Computed values

compound  system  functional  remark  ΔE_rxn of O vacancy filling (½F2 reference, charge 0 → +1, EF = EC, negative when favored) [eV]  ΔE_rxn of O vacancy filling (½F2 reference, charge +2 → +1, EF = EC, negative when favored) [eV]
F_O in low-density a-InGaZnO4 (5.53 g/cm³)  on the site of a host O formerly bound to In (2.13 Å), In (2.16 Å), In (2.22 Å) and In (2.34 Å)  r2SCAN meta-GGA  a learned potential made the glass; not checked against measurements; one site in one model  -4.52  -5.30